Formula & System & Theory & Remark & Result \\
\hline
germanium dangling bond back-bonded to three germanium atoms near the interface of SiO₂ with Ge(001) & 0.7 Å into the Ge from interface 1, total charge 0, reaction: Ge• + HF → Ge-F + H & r2SCAN+rVV10 & one path at one site in one model; the released atom ends up bonded, not free; an end point may not be fully relaxed; not checked against measurements & energy of the reaction-path starting point relative to the neutral dangling bond and HF at infinite separation -0.41 eV; apparent activation energy relative to the separated neutral dangling bond and gas-phase HF 1.35 eV; formation energy of the final state from the neutral dangling bond and gas-phase HF 0.17 eV; ΔE_rxn (separated reactants → separated products) 1.22 eV \\
Ge•(O₂Ge) dangling bond near the Ge(001)/GeO₂ boundary in interface model 2 & 1.1 Å into the amorphous GeO2 from interface 1, total charge 0, reaction: Ge• + HF → Ge-F + H & HISS & one path at one site in one model; an end point may not be fully relaxed; the path dips below its start; not checked against measurements & energy of the reaction-path starting point relative to the neutral dangling bond and HF at infinite separation -0.09 eV \\
near-interface dangling-bond defect on a C atom bonded to three Si atoms, in SiO₂ on the polar (0001)/(000-1) surfaces of 4H-SiC & 0.8 Å into the 4H-SiC from interface 2, the C face, (000-1), of 4H-SiC against SiO2, total charge 0, reaction: C• + HF → C-F + H & r2SCAN+rVV10 & one path at one site in one model; not checked against measurements & energy of the reaction-path starting point relative to the neutral dangling bond and HF at infinite separation 0.33 eV; apparent activation energy relative to the separated neutral dangling bond and gas-phase HF 2.80 eV; formation energy of the final state from the neutral dangling bond and gas-phase HF 1.89 eV; ΔE_rxn (separated reactants → separated products) 2.02 eV \\
arsenic dangling bond with two Ga back-bond neighbors near the interface between Al₂O₃ and As-terminated GaAs(001) & 0.7 Å into the GaAs from interface 1, the upper As-terminated (001) face of GaAs against Al2O3, total charge 0, reaction: among the atoms of As• + HF, a step that breaks As-As, O-Al and F-H and forms As-H, As-As and Al-F & r2SCAN+rVV10 & one path at one site in one model; may include a change elsewhere in the stack; the start was held apart, and is no minimum; not checked against measurements & energy of the reaction-path starting point relative to the neutral dangling bond and HF at infinite separation -0.43 eV \\
a Si dangling bond (backed by one Ge, one O and one Si) near the interface of HfO2/SiO2 on Si0.5Ge0.5(001) strained to Si & 0.7 Å into the Si0.5Ge0.5 from interface 1, the upper (001) face of Si0.5Ge0.5 against SiO2, total charge 0, reaction: Si• + HF → Si-F + H & r2SCAN+rVV10 & one path at one site in one model; the released atom ends up bonded, not free; not checked against measurements & energy of the reaction-path starting point relative to the neutral dangling bond and HF at infinite separation -0.37 eV; apparent activation energy relative to the separated neutral dangling bond and gas-phase HF 0.62 eV; formation energy of the final state from the neutral dangling bond and gas-phase HF -1.09 eV; ΔE_rxn (separated reactants → separated products) -0.23 eV \\
silicon dangling bond back-bonded to three silicon atoms near the interface of Si₂N₂O with Si(001) & 1.0 Å into the Si from interface 2, total charge 0, reaction: Si• + HF → Si-F + H & HSE & one path at one site in one model; the released atom ends up bonded, not free; an end point may not be fully relaxed; not checked against measurements & energy of the reaction-path starting point relative to the neutral dangling bond and HF at infinite separation 0.49 eV; formation energy of the final state from the neutral dangling bond and gas-phase HF 0.04 eV; ΔE_rxn (separated reactants → separated products) 0.61 eV \\
near-interface Si dangling bond (back bonds: 2 Si, 1 O) in Al₂O₃ on Si(001) & 0.6 Å into the Si from interface 1, the upper (001) face of Si against Al2O3, total charge 0, reaction: Si• + HF → Si-F + H & r²SCAN & one path at one site in one model; the released atom ends up bonded, not free; not checked against measurements & energy of the reaction-path starting point relative to the neutral dangling bond and HF at infinite separation -0.63 eV; formation energy of the final state from the neutral dangling bond and gas-phase HF -0.88 eV; ΔE_rxn (separated reactants → separated products) 0.09 eV \\
near-interface Si dangling bond with three N back-bonds at Si₃N₄ on both polar faces of GaN & 5.1 Å into the amorphous Si3N4 from interface 2, the N face, (000-1), of GaN against Si3N4, total charge 0, reaction: Si• + HF → Si-F + H & HISS & one path at one site in one model; the start was held apart, and is no minimum; the path dips below its start; not checked against measurements & energy of the reaction-path starting point relative to the neutral dangling bond and HF at infinite separation -0.15 eV \\
SiO₂/Si(110) & Si dangling bond (backed by three Si, a centre of the Pb family) near the interface, 0.9 Å into the Si from interface 1, total charge 0, reaction: Si• + HF → Si-F + H & RPBE & one path at one site in one model; the released atom ends up bonded, not free; not checked against measurements & energy of the reaction-path starting point relative to the neutral dangling bond and HF at infinite separation 0.42 eV; apparent activation energy relative to the separated neutral dangling bond and gas-phase HF 1.33 eV; formation energy of the final state from the neutral dangling bond and gas-phase HF 0.20 eV; ΔE_rxn (separated reactants → separated products) 0.54 eV \\
Si₄O₅N₂/Si(001) & Si dangling bond (backed by three Si, a centre of the Pb family) near the interface, 0.9 Å into the Si from interface 1, total charge 0, reaction: Si• + HF → Si-F + H & HSE & one path at one site in one model; the released atom ends up bonded, not free; an end point may not be fully relaxed; the path dips below its start; not checked against measurements & energy of the reaction-path starting point relative to the neutral dangling bond and HF at infinite separation 0.71 eV \\
Si DB backed by three O atoms near the Si₀.₇₅Ge₀.₂₅(110)/SiO₂ interface, Si₀.₇₅Ge₀.₂₅ strained to Si & 4.3 Å into the amorphous SiO2 from interface 2, total charge 0, reaction: Si• + HF → Si-F + H & r²SCAN & one path at one site in one model; not checked against measurements & energy of the reaction-path starting point relative to the neutral dangling bond and HF at infinite separation -0.10 eV; apparent activation energy relative to the separated neutral dangling bond and gas-phase HF 0.62 eV; formation energy of the final state from the neutral dangling bond and gas-phase HF -1.06 eV; ΔE_rxn (separated reactants → separated products) -1.03 eV \\
a Ge dangling bond (backed by two Ge and one O) near the interface of Al2O3 on Ge(001) & 0.3 Å into the Ge from interface 2, the lower (001) face of Ge against Al2O3, total charge 0, reaction: Ge• + HF → Ge-F + H & RPBE & one path at one site in one model; the released atom ends up bonded, not free; the start was held apart, and is no minimum; not checked against measurements & energy of the reaction-path starting point relative to the neutral dangling bond and HF at infinite separation 0.71 eV \\
silicon dangling bond back-bonded to three silicon atoms near the interface of HfSiO₄ with Si(001) & 0.6 Å into the Si from interface 1, the upper (001) face of Si against HfSiO4, total charge 0, reaction: Si• + HF → Si-F + H & r2SCAN+rVV10 & one path at one site in one model; the released atom ends up bonded, not free; not checked against measurements & energy of the reaction-path starting point relative to the neutral dangling bond and HF at infinite separation -0.69 eV; formation energy of the final state from the neutral dangling bond and gas-phase HF 0.08 eV; ΔE_rxn (separated reactants → separated products) 0.34 eV \\
an In dangling bond (backed by two As and one O) near the interface of HfO2 on In-terminated InAs(001) & 0.3 Å into the InAs from interface 1, the upper cation-terminated (001) face of InAs against HfO2, total charge 0, reaction: In• + HF → In-F + H & RPBE & one path at one site in one model; the released atom ends up bonded, not free; not checked against measurements & energy of the reaction-path starting point relative to the neutral dangling bond and HF at infinite separation 0.54 eV; apparent activation energy relative to the separated neutral dangling bond and gas-phase HF 1.01 eV; formation energy of the final state from the neutral dangling bond and gas-phase HF 0.25 eV; ΔE_rxn (separated reactants → separated products) 1.35 eV \\
a Ga dangling bond (backed by three N) near the interface of SiO2 on the polar faces of Al0.25Ga0.75N & 0.6 Å into the Al0.25Ga0.75N from interface 1, the metal face, (0001), of Al0.25Ga0.75N against SiO2, total charge 0, reaction: among the atoms of Ga• + HF, a step that breaks O-H and forms O-H & HISS & one path at one site in one model; the reactants have a lower arrangement; not checked against measurements & energy of the reaction-path starting point relative to the neutral dangling bond and HF at infinite separation -1.05 eV \\
interfacial Si dangling bond with two Si and one Ge neighbours at HfO₂/SiO₂ on Si₀.₇₅Ge₀.₂₅(001) coherently strained to Si & 0.4 Å into the Si0.75Ge0.25 from interface 1, the upper (001) face of Si0.75Ge0.25 against SiO2, total charge 0, reaction: among the atoms of Si• + HF, a step that breaks Ge-Si, Hf-F and O-H and forms Si-F and Si-H & RPBE & one path at one site in one model; not checked against measurements & energy of the reaction-path starting point relative to the neutral dangling bond and HF at infinite separation -1.36 eV; formation energy of the final state from the neutral dangling bond and gas-phase HF -0.61 eV; ΔE_rxn (separated reactants → separated products) 0.43 eV \\